DFT results

crystal & space group & case & functional & remark & result \\
\hline
Ti-Al compound TiAl$_{3}$ & I4/mmm & He interstitial migration & RPBE on rescaled r²SCAN geometries & not checked against measurements & classical (001) in-plane migration barrier (no ZPE) 0.63 eV; migration energy E$_{m}$ within the (001) plane including r2SCAN ZPE 0.58 eV \\
tantalum nitride (Ta$_{2}$N) & P$\bar{3}$1m & Ar interstitial migration & r2SCAN & not checked against measurements; the lowest interstitial has a host atom off its site, which may take a high barrier to reach; in the undisturbed crystal it would dissolve less, bind to vacancies more strongly and perhaps move faster; the small cell strains the saddle, raising its energy & classical (001) in-plane migration barrier (no ZPE) 0.99 eV; migration energy E$_{m}$ within the (001) plane including zero-point energy 0.98 eV \\
W2C & P-31m & O migration by the interstitial mechanism & RPBE on rescaled r²SCAN geometries & not checked against measurements & classical (001) in-plane migration barrier (no ZPE) 0.87 eV; migration energy E$_{m}$ within the (001) plane including r2SCAN ZPE 0.83 eV \\
Ta2AlC & P63/mmc & F migration by the interstitial mechanism & r²SCAN+rVV10 on rescaled r²SCAN geometries & not checked against measurements & classical (001) in-plane migration barrier (no ZPE) 1.56 eV; migration energy E$_{m}$ within the (001) plane including r2SCAN ZPE 1.55 eV \\